Calculations on the magnesium zinc oxide Mg3ZnO4 [Pm-3m] with WC yield an energy of mixing ΔE_mix (reference states: MgO and ZnO, both in space group Fm-3m) of -10.03 meV per atom.
With HSE06, we obtain for the magnesium zinc oxide MgZnO2 [P4/mmm] (remark: doubtful: it includes the strain energy of another functional's geometry) an energy of mixing ΔE_mix (reference states: MgO and ZnO, both in space group Fm-3m) of -4.437 meV per atom.